Task: estimate the r²SCAN result for Se at infinite dilution in Ti2SiN [P63/mmc].
Answer: ΔH_sol(Se on N site) 2.51 eV, heat of solution of selenium on the nitrogen sublattice at the solubility limit 4.00 eV and relaxation volume of Se on the N site 16.7 Å3

Task: estimate the PBEsol result for Se at infinite dilution in HfTaN2 [Pbcm].
Answer: ΔH_sol(Se on N site) 3.41 eV, heat of solution of selenium on the nitrogen sublattice at the solubility limit 4.60 eV and relaxation volume of Se on the N site 14.4 Å3

Task: estimate the r²SCAN result for a dilute Se solute in WC-type NbN [P-6m2].
Answer: ΔH_sol(Se on N site) 2.47 eV, heat of solution of selenium on the nitrogen sublattice at the solubility limit 3.90 eV and relaxation volume of Se on the N site 13.9 Å3

Q: What does r²SCAN give for Se at infinite dilution in MgTi5N6 [C2/m]?
A: The ΔH_sol(Se on N site) is 2.51 eV, the heat of solution of selenium on the nitrogen sublattice at the solubility limit is 5.46 eV and the relaxation volume of Se on the N site is 15.8 Å3.